r²SCAN+rVV10 predicts that the band of the wag of NH2 bonded to Hf and N (mixed with the bend of OH bonded to Hf and Si; one mode per cell) at the reacting site after the step O-HfCl3* + N2H4 → O-HfCl2(NHNH2)* + HCl (earlier: HfCl4 binds at O-H and loses Cl as HCl) on low-cristobalite SiO$_2$(101) (single-silanol coverage: 4.9 nm⁻²) (slab model with a cell area of 1.6 nm²) (remark: not checked against measurements; the product may have lower forms) has an infrared intensity (per cell, field normal to the surface) of 140 km/mol.

DFT-PBEsol gives the band of the symmetric N-H stretch of weakly hydrogen-bonded NH2 bonded to Hf and Si (one mode per cell) at the reacting site before the step N-HfCl3* + N2H4 → N-HfCl2(NHNH2)* + HCl (earlier: HfCl4 binds at N-H and loses Cl as HCl) on (0001) face of beta-Si$_3$N$_4$ carrying 6.0 NH$_2$ sites and 6.0 NH sites per nm² (slab model with a cell area of 1.5 nm²) (remark: not checked against measurements; rough, from few k-points) an infrared intensity (per cell, summed over both in-plane directions) of 200 km/mol.

DFT-PBEsol predicts that the band of the antisymmetric deformation of SiH3 bonded to O (mixed with the bend of OH bonded to Ga and In; the higher in wavenumber of 2 such; one mode per cell) at the reacting site after the step O-H* + SiH3(NiPr2) → O-SiH3* + HNiPr2 on amorphous InGaZnO$_4$ slab bearing 6.9 OH per square nanometer of surface (slab model with a cell area of 1.2 nm²) (remark: not checked against measurements; one small patch, and a learned potential made the glass; the product may have lower forms) has an infrared intensity (per cell, field normal to the surface) of 1.1 km/mol.

r²SCAN+rVV10 gives the band of the Si-Cl stretch of Cl bonded to Si (mixed with the motion of the slab's own bonds; one mode per cell) at the reacting site after the step BCl3(g) → BCl2* + Cl* (at two bonded surface atoms (bare Si and bare Si)) on otherwise hydrogen-terminated Si(110) surface (slab model with a cell area of 1.3 nm²) (remark: not checked against measurements; the product may have lower forms) an infrared intensity (per cell, field normal to the surface) of 8.0 km/mol.

r²SCAN+rVV10 gives the band of the C-H stretch of CH3 bonded to Mo and Si (the lower in wavenumber of 2 such; 2 modes per cell) at the reacting site after the step SiMe3(NMe2) → SiMe3* + NMe2* on clean Mo(110) surface (slab model with a cell area of 1.1 nm²) (remark: not checked against measurements; the product may have lower forms) an infrared intensity (per cell, field normal to the surface) of 0.7 km/mol.

DFT-PBEsol gives the band of the bend of OH bonded to two Al (the highest in wavenumber of 3 such; 3 modes per cell) at the reacting site before the step O-H* + Si(nPr)Cl3 → O-Si(nPr)Cl2* + HCl on hydroxylated (0001) surface of α-Al$_2$O$_3$ at a bridging OH coverage of 15.3 nm⁻² (slab model with a cell area of 1.4 nm²) (remark: not checked against measurements; rough, from few k-points) an infrared intensity (per cell, summed over both in-plane directions) of 550 km/mol.

DFT-PBEsol gives the band of the Si-O stretch of O bonded to three Hf and Si (mixed with the bend of OH bonded to two Hf; 2 modes per cell) at the reacting site after the step O-H* + Si2Cl6 → O-Si(SiCl3)Cl2* + HCl (SiCl3 = trichlorosilyl) on hydroxylated monoclinic HfO2(-111), with 2.3 terminal OH and 2.3 bridging OH per nm² (1.3 nm² cell) (remark: not checked against measurements; the product may have lower forms) an infrared intensity (per cell, field normal to the surface) of 31 km/mol.

rev-vdW-DF2 predicts that the band of the C-H stretch of CH3 bonded to three Ru (the lower in wavenumber of 2 such; one mode per cell) at the reacting site after the step AlMe3 → AlMe2* + Me* on (2×2)-O/Ru(0001), 0.25 ML in hcp hollow sites (slab model with a cell area of 1.0 nm²) (remark: not checked against measurements; the product may have lower forms) has an infrared intensity (per cell, field normal to the surface) of 0.0 km/mol.

DFT-PBEsol gives the band of the Ga-N stretch of NH2 bonded to Ga (2 modes per cell) at the reacting site after the step N-H* + HfCl4 → N-HfCl3* + HCl on GaN(10$\bar{1}$0) with NH$_2$ and H coadsorbed one per site on all first-layer Ga and N atoms respectively (slab model with a cell area of 1.0 nm²) (remark: not checked against measurements; the product may have lower forms; rough, from few k-points) an infrared intensity (per cell, summed over both in-plane directions) of 120 km/mol.

rev-vdW-DF2 predicts that the band of the bend of NH bonded to three Al (the 3rd highest in wavenumber of 3 such; 2 modes per cell) at the reacting site after the step N-H* + N-Hf(NH2)3* → (N)2Hf(NH2)2* + NH3 (earlier: HfCl4 binds at N-H and loses Cl as HCl, then NH3 replaces the grafted group's Cl with NH2, releasing HCl (three times)) on AlN(10-10), with one NH2 on each top Al and one H on each top N (0.9 nm² cell) (remark: not checked against measurements; the product may have lower forms) has an infrared intensity (per cell, field normal to the surface) of 40 km/mol.

r²SCAN+rVV10 predicts that the band of the bend of CH bonded to two C and Ta (mixed with the C-C stretch of CH bonded to two C and Ta; bend of CH bonded to two C and two Ta; the higher in wavenumber of 2 such; one mode per cell) at the reacting site after the step RuCp2 → Ru(C5H5)* + C5H5* on clean Ta(110) surface (slab model with a cell area of 1.2 nm²) (remark: not checked against measurements; the product may have lower forms) has an infrared intensity (per cell, field normal to the surface) of 0.0 km/mol.

rev-vdW-DF2 gives the band of the Hf-O stretch of OH bonded to Hf and two La (mixed with the skeletal bend at La bonded to eight O; one mode per cell) at the reacting site after the step O-HfCl3* + H2O → O-HfCl2(OH)* + HCl (earlier: HfCl4 binds at O-H and loses Cl as HCl) on La$_2$O$_3$(0001) (hexagonal, hydroxylated, 10.0 OH/nm²) (slab model with a cell area of 1.2 nm²) (remark: not checked against measurements; one of several forms of this termination; the product may have lower forms; less sure, as it couples to atoms that were held) an infrared intensity (per cell, field normal to the surface) of 0.9 km/mol.